Computed values

HSE predicts that Zr on Si's site next to interstitial Li in alpha-quartz SiO2 (P3221) (charge 0, spin 1/2, about C2 symmetry) has a total lithium spin population of 0.01 electrons, a total oxygen spin population of 0.28 electrons, a total silicon spin population of 0.02 electrons and a total zirconium spin population of 0.69 electrons.